We ran hybrid DFT (HSE06) on Ca on Al's site next to Y on Al's site in wurtzite AlN [P63mc] (charge +1, spin 1, about Cs symmetry, nucleus: Ca with 5 N at 2.19 to 2.69 Å, part of the defect, 2.21 Å from the atom with the most spin) (remark: the isotropic part lacks core polarization) and found that its isotropic ⁴³Ca hyperfine coupling a is -23.1 MHz and its axial ⁴³Ca hyperfine coupling b (A∥ = a + 2b) is -3.99 MHz.